r2SCAN gives ordered Ni$_3$Sn$_{0.75}$Ge$_{0.25}$ [P4/mmm] a plasma frequency of 1.75 eV, a rms Fermi velocity of 1.88 ×10⁵ m/s, a resistivity times mean free path of 36.9 ×10⁻¹⁶ Ω m², a lowest plasma frequency of 1.49 eV, a highest plasma frequency of 1.87 eV and a resistivity times mean free path along best axis of 30.7 ×10⁻¹⁶ Ω m².
r2SCAN gives La$_2$PtCu [Amm2] a shear modulus of 14.1 GPa, a Young's modulus of 39.6 GPa, a Poisson ratio of 0.40, a density of 8.81 g/cm³, a hydrostatic bulk modulus of 68.1 GPa and a universal anisotropy index of 0.42.